First-principles data

| formula | symmetry | theory | bulk modulus [GPa] |
|---|---|---|---|
| CsAuGe₂Cl₆ | Pa3̄ | r2SCAN | 9 |